DFT results

Within r2SCAN+rVV10, MoS2SeTeW (#156) is found to have a DOS(EF) (with SOC) of 0.08 per eV per atom. Ca2PtZn7 (#115) was studied in r²SCAN, where its DOS(EF) (with SOC) equals 0.42 per eV per atom and its cohesive energy including spin-orbit coupling equals 2.32 eV atom⁻¹. Within r²SCAN, Sc2Hf4In3N3 (C2/c) is found to have a DOS(EF) (with SOC) of 0.26 per eV per atom. HfIrCu (Cmcm) was studied in r²SCAN, where its DOS(EF) (with SOC) equals 0.59 per eV per atom and its cohesive energy including spin-orbit coupling equals 6.11 eV atom⁻¹.